Computed values

Formula  Symmetry  System  Theory  Remark  net magnetic moment of the simulation cell (spin only) [μB]  Maximum site-projected spin moment [μB]
MnBa2O3  C2/c  gallium at the manganese position, substituted fraction x = 1/4  BLYP  not the ground state  14  4.165